Calculations on the reaction C-H* + RuO4 → C-(RuO4·H)* at a full inhibitor layer of methanesulfonic acid (bound by MeSO3H + OH* → CH3SO3* + H2O; 0.7 per nm²) on methylated amorphous SiO2 with 2.8 × 10¹⁴ Si-CH3/cm² and 1.4 × 10¹⁴ OH/cm² (SiOCH model) (lateral cell area: 1.45 nm²) with rev-vdW-DF2//r²SCAN+rVV10 (remark: not checked against measurements; one patch of a glass that a learned potential made; the slab may have a lower form) yield a saddle-point energy relative to the isolated reactants of 0.90 eV, an activation barrier from the adsorbed state of 1.31 eV, a ΔETS, inhibited minus uninhibited surface, each at its best site of 0.08 eV and an adsorbed-product state energy with respect to the isolated reactants of -0.41 eV.